Simulation summary

compound	symmetry	case	functional	remark	result
Fe3CoPtNi	P4mm	-	PET-OMat-S (machine-learned potential)	-	softest optical mode frequency at q = 0 (negative if unstable) 79.85 cm-1
LaIrAl2	R3m	(11-20) surface, 6.5 Å film	vdW-DF3-opt2	doubtful: it includes the strain energy of another functional's geometry	γ$_{surf}$ 1.4 J/m2
Zr$_{6}$NO$_{2}$	Pnnm, no. 58	neutral N$_\text{i}$ center, relative to the pure elements, supercell of 36 atoms	HSE	doubtful: it includes the strain energy of another functional's geometry	formation energy -3.0 eV
Sr4Bi2Sb	I-42d	neutral Sr interstitial, 28-atom cell	GGA-PBEsol	-	average DOS within approximately ±0.4 eV of the Fermi level 0.511 states/eV per atom
AgGaSSe	I212121	Sb substituting for Se, 10% Sb	mTASK	-	total magnetic moment per cell 1 μ_B; largest on-site spin moment 0.267 μ_B
CrFe$_{2}$Rh	I4/mmm, no. 139	-	PET-OMat-S (machine-learned potential)	-	enthalpy of formation 0.0 eV/atom
CdZnGe2As4	I-4	-	r²SCAN	-	elastic stiffness constant C$_{44}$ 49.13 GPa; Poisson's ratio (Hill) 0.264; isotropic aggregate V$_{P}$ 4.621 km/s; polycrystalline transverse sound velocity 2.616 km/s; elastic-constant Debye temperature T$_{D}$ 301.0 K
ZrNi$_{4}$In	F$\bar{4}$3m, no. 216	-	HSE	-	average DOS within approximately ±0.4 eV of the Fermi level 0.581 states/eV per atom
TiPdZn$_{2}$	F$\bar{4}$3m, no. 216	neutral Pd$_\text{Zn}$ center (next to 4 Pd and 4 Zn), relative to the pure elements, supercell of 32 atoms	HSE	doubtful: it includes the strain energy of another functional's geometry	formation energy 0.0 eV
(11$\bar{2}$0) InSbTe$_{2}$ surface	R3m, no. 160	d$_{slab}$ = 6.4 Å	sX-LDA	-	ionization energy 4.5 eV
Ti$_{2}$NbSn	Fm$\bar{3}$m, no. 225	neutral V$_\text{Ti}$ center, supercell size: 32 atoms	r²SCAN	-	average outward displacement of the defect's nearest neighbors -0.080 angstrom; maximum host-atom displacement 0.086 angstrom
monoclinic AlNbO4	C2/m	(110) surface, 10.7 Å film	HSE	-	computed E$_{gap}$ 5.0 eV
ThSe	Pm-3m	(110) surface, 10.2 Å film	r²SCAN	-	γ$_{surf}$ 1.1 J/m2
Co$_{3}$NiCu$_{3}$	R3m, no. 160	-	GGA-PBEsol	-	softest optical mode frequency at q = 0 (negative if unstable) 58.49 cm-1
(110) Nb$_{3}$Cr surface	Fm$\bar{3}$m, no. 225	d$_{slab}$ = 11.2 Å	SOGGA	-	computed E$_{gap}$ 0.0 eV
(10$\bar{1}$0) TiNi$_{3}$Zn$_{2}$ surface	P$\bar{3}$m1, no. 164	d$_{slab}$ = 10.6 Å	r2SCAN+rVV10	-	γ$_{surf}$ 2.4 J/m2
Ti2Ni9Sb	P4/mmm	-	rev-vdW-DF2	-	average DOS within approximately ±0.4 eV of the Fermi level 0.483 states/eV per atom
SrRu2O6	P-31m	F substituting for O, 1 in 18	r²SCAN	-	total magnetic moment per cell 5 μ_B
(11$\bar{2}$0) FeCo$_{2}$Ni$_{4}$ surface	R3m, no. 160	d$_{slab}$ = 3.7 Å	r²SCAN	-	γ$_{surf}$ 2.4 J/m2
(001) PtPd$_{8}$Sn$_{2}$ surface	Immm, no. 71	d$_{slab}$ = 5.9 Å	r²SCAN	-	mean nearest-neighbour (NN) spacing 2.670 angstrom; z$_{max}$ − z$_{min}$ of the slab's atomic positions 4.331 angstrom; smallest interatomic separation 2.641 angstrom
Mg$_{3}$Pd$_{2}$Ag$_{3}$	P$\bar{6}$2m, no. 189	Cd$_\text{Mg}$ center, substitution level 1/9	AM05	doubtful: it includes the strain energy of another functional's geometry	energy of substitution 0.4 eV
Sr$_{2}$IrZn	R3m, no. 160	neutral Sr$_\text{i}$ center, relative to the pure elements, supercell of 28 atoms	SG4	doubtful: it includes the strain energy of another functional's geometry	formation energy 1.6 eV
Ba$_{2}$Pt$_{3}$CuGe$_{4}$	C222, no. 21	Ni$_\text{Pt}$ center (4-fold site), substitution level 1/9	HISS	-	average DOS within approximately ±0.4 eV of the Fermi level 0.363 states/eV per atom
La$_{6}$SiP$_{2}$Se$_{3}$	C2/m, no. 12	neutral Si$_\text{Se}$ center (site 1 of 2), relative to the pure elements, supercell of 36 atoms	PET-OMat-S (machine-learned potential)	-	formation energy 3.1 eV
Fe2CoNi4	I4/mmm	Ru substituting for Fe, 10% Ru	vdW-DF2	-	average DOS within approximately ±0.4 eV of the Fermi level 1.438 states/eV per atom; DOS spin polarization near E$_{F}$ -18.85 %; total magnetic moment per cell 35.42 μ_B; largest on-site spin moment 2.192 μ_B
(010) BaCF surface	C2/m, no. 12	d$_{slab}$ = 8.7 Å	r²SCAN	-	electron affinity χ 0.9 eV
In$_{4}$HgSe$_{3}$	Pmn2$_{1}$, no. 31	-	r2SCAN+D4	-	average DOS within approximately ±0.4 eV of the Fermi level 0.070 states/eV per atom
VSe	Cmcm, no. 63	Co$_\text{V}$ center, substitution level 1/16	HSE	doubtful	computed maximum bandgap in the neighbourhood of the Fermi energy 1.851 eV
Rb$_{5}$Hg$_{19}$	I4/m, no. 87	Au$_\text{Hg}$ center (4-fold site), substitution level 1/19	r²SCAN	-	average DOS within approximately ±0.4 eV of the Fermi level 0.324 states/eV per atom
(10$\bar{1}$0) Ti$_{3}$Nb$_{3}$GeSi$_{2}$ surface	P$\bar{6}$2m, no. 189	d$_{slab}$ = 17.7 Å	SG4	-	average DOS within approximately ±0.2 eV of the Fermi level 0.730 states/eV per atom
NbW$_{2}$	P$\bar{3}$m1, no. 164	-	GGA-PBEsol	-	cell volume per atom 16 Å³ per atom
Na$_{2}$PtTe$_{2}$	Cmc2$_{1}$, no. 36	-	BEEF-vdW	-	electron effective mass m* 0.44 m0